Calculations on conduction electrons in aluminum titanate (Al2TiO5) in Cmc21, no. 36 with r²SCAN with spin–orbit coupling yield a S (900 K, doping 1e+18 cm⁻³) of -826 μV K⁻¹, a S (900 K, doping 1e+19 cm⁻³) of -628 μV K⁻¹, a S (900 K, doping 1e+20 cm⁻³) of -429 μV K⁻¹ and a S (900 K, doping 1e+21 cm⁻³) of -230 μV K⁻¹.